Calculated properties

compound, symmetry, case, theory, μ(Fe) at the transition state [μB]
Si₂Ti, Cmcm, "Fe diffusion by exchange with a vacancy, Ti-site substitution plus Ti vacancy, a < c < b cell convention", PBEsol on r²SCAN geometries, 0